Simulation summary

F_O in low-density a-InGaZnO$_4$ (4.75 g/cm³), O site with d(O–Ga) = 1.83 Å, d(O–Zn) = 2.00 Å, d(O–In) = 2.06 Å in the defect-free cell | HSE06 (relaxed in HSE06) (remark: a learned potential made the glass; not checked against measurements; one site in one model; includes a lasting rearrangement of the glass) | E$_c$ − ε(-1/+1): -0.01 eV
H-covered 4H-SiC(000$\bar{1}$) with bilayer steps, apart from the reacting sites, reaction SiHCl3(g) → SiHCl2* + Cl* (dissociative adsorption; SiHCl2 goes to the C atom and Cl to the Si atom) at an atom of a step's edge and a top atom bonded to it (bare Si and bare C), periodic surface cell, 2.62 nm² | r2SCAN+rVV10 | TS distance between the Si and C atoms that become bonded: 3.00 angstrom | TS distance between the Cl and Si atoms that become bonded: 2.73 angstrom | transition-state interatomic distance of the Si–Cl bond broken in the reaction: 2.10 angstrom | lower-bound estimate of the transition structure's imaginary frequency: 55 cm^-1
gas-phase dissociative electron attachment e⁻ + MoCl(NCMe) → MoCl⁻ + MeCN, NCMe: acetonitrile | PBE0-D3(BJ)//ωB97X-D3(BJ) (remark: not checked against measurements; a ground state's spin is unsure) | minimum energy thermochemically required for the reaction at 0 K: 0.35 eV
CH$_3$NC(CH$_3$)NC adsorbed on the Ru (10$\bar{1}$5) facet | RPBE//rev-vdW-DF2 (remark: the same calculation in rev-vdW-DF2 missed its lab check) | ΔE$_f$ (vs. CH$_4$(g), NH$_3$(g), H$_2$(g)): 5.28 eV
isolated neutral Cl–Fe atom pair, energies in the center-of-mass system, collision at zero impact parameter, lowest state found | scalar-relativistic CCSD(T) (remark: not checked against measurements) | apsis of the collision at 10 eV: 1.367 angstrom | apsis of the collision at 30 eV: 1.158 angstrom | apsis of the collision at 100 eV: 0.892 angstrom | apsis of the collision at 300 eV: 0.691 angstrom | apsis of the collision at 1000 eV: 0.4752 angstrom | apsis of the collision at 3000 eV: 0.3184 angstrom
Si(111):H with one H per top Si, etch step (*Si)SiH(OH)2 + H(g) → *Si• + SiH2(OH)2(g) (H• breaking the last Si-Si back bond), 1.15 nm^2 surface supercell | HSE06-D3(BJ)//r2SCAN+rVV10 (remark: this method missed its lab check on barriers; no saddle was found; semilocal DFT tends to lower or remove radicals' barriers) | overall activation barrier including product desorption (maximum energy increase from any state to a subsequent one): 0.38 eV
conversion of the adsorbed amidinate complex Al(Me-amd)Cl$_2$ to surface-bound Al(Me-amd)Cl and Cl species on Al$_3$Sc(111) terminated by a mixed aluminum–scandium layer, Me-amd: N,N'-dimethylacetamidinate | harmonic transition-state theory on optB88-vdW//rev-vdW-DF2 (remark: the same calculation in rev-vdW-DF2 missed its lab check on barriers; an earlier saddle may be higher) | log10(k$_{rev}$/s⁻¹) at 300 °C, per site at unit coverages: 9.5 | log10 of the reactive sticking coefficient at 300 °C: 0.0
bare (0001) face of alpha-phase Al$_2$O$_3$, reaction Al* + HfCl4(g) → [1 Hf in Al's place, with 1 Cl adsorbed]* + AlCl3(g) at a top Al atom (originally bonded to 3 O), 1.37 nm^2 surface supercell | ωB97M-V//r2SCAN+rVV10 (remark: not checked against measurements) | reaction energy for the conversion step: -0.49 eV
amorphous TiO$_2$ surface with an OH density of 4.1 nm⁻², reaction O-H* + Ru(EtCp)2 → O-Ru(EtCp)* + EtCpH (Ru(EtCp)2 = bis(ethylcyclopentadienyl)ruthenium) at a full inhibitor layer of bis(dimethylamino)dimethylsilane (bound by SiMe2(NMe2)2 + H* → SiC4H12N* + C2H7N; 2.0 per nm²), less one molecule per cell,, 10 Pa gas pressure, 1.46 nm² cell | transition-state theory on rev-vdW-DF2//r2SCAN+rVV10 (remark: not checked against measurements; from a constrained structure, not a true saddle; one patch of a glass that a learned potential made; with estimated vibrations) | log10 of the net turnover frequency in s⁻¹ at 150 °C, neglecting competing reactions: -15.2 | log10 of the net turnover frequency in s⁻¹ at 250 °C, neglecting competing reactions: -11.6 | log10 of the net turnover frequency in s⁻¹ at 350 °C, neglecting competing reactions: -9.2
one Co atom on suspended single-layer 1H-WS$_2$ with one O substituting for S on the upper side, binding site reached from above the sheet | r2SCAN+rVV10 | Q$_B$(Co): 0.59 e | Hirshfeld spin population of Co, N↑ − N↓: 1.31 μB | net spin magnetization: 1 μB | minimum Co–O distance: 2.05 angstrom | minimum Co–S distance: 2.10 angstrom | minimum Co–W distance: 2.48 angstrom
monoclinic (P21/c) HfO2 with Eu on 6.25% of the cation sites and compensating vacancies on 1.56% of the O sites, stress-free, one quasi-random Hf30Eu2O63 cell | DFT (LDA) | mean static dielectric constant at fixed strain: 17.3 | minimum principal value of the static relative permittivity tensor at fixed strain: 14.5 | intermediate principal component of the static permittivity tensor (clamped): 17.8 | ε$_{max}$^S (static, largest principal value): 19.6
GeHI⁻(g) → GeH(g) + I⁻(g) | ωB97M-V//ωB97X-D3(BJ) (remark: not checked against measurements) | dissociation energy at 0 K: 1.30 eV
C adatom on a freestanding 1T-phase SnS$_2$ monolayer | DFT-HSE06 (remark: the same atoms are lower as another defect; such sites, shapes and spins missed their lab check) | Bader partial charge on the C atom, cell charge +1: -0.99 e | overall spin moment when the charge is 0: 0.0 μB | C–S bond length to the nearest neighbor (q = 0): 1.58 angstrom | height of the C atom above the outermost atomic plane (q = 0): 0.41 angstrom | Bader partial charge on the C atom, cell charge 0: -0.94 e | overall spin moment when the charge is -1: 1 μB
elementary step cyclo[C(CH$_3$)CH$_2$CH$_2$CH$_2$CH$_2$]* → cyclo[C(CH$_3$)CH$_2$CH$_2$CH$_2$CH]* + H* on the Rh(111) surface | RPBE//rev-vdW-DF2 | forward activation barrier from the adsorbed reactant: 0.16 eV
gas-phase ion-pair formation e⁻ + nPrCHO → CH2CHO⁻ + C2H5⁺ + e⁻, parent molecule: butanal | B2GP-PLYP-D3(BJ)//ωB97X-D3(BJ) (remark: not checked against measurements) | minimum energy thermochemically required for the reaction at 0 K: 9.69 eV
TiN (100), bare, bis(ethylbenzene)molybdenum adsorbed on a full inhibitor layer of pyridine (bound by pyridine → C5H4N* + ½ H2; 4.5 per nm²), simulation cell cross-section 1.78 nm² | transition-state theory on optB88-vdW//r2SCAN+rVV10 (remark: not checked against measurements; a structure isn't fully relaxed; its electronic state is in doubt; with estimated vibrations) | Arrhenius activation energy of molecular desorption at 250 °C: 0.76 eV | log10[k$_{des}$,mol (s⁻¹)] at 150 °C: 9.3 | log10[k$_{des}$,mol (s⁻¹)] at 250 °C: 11.1 | log10[k$_{des}$,mol (s⁻¹)] at 350 °C: 12.3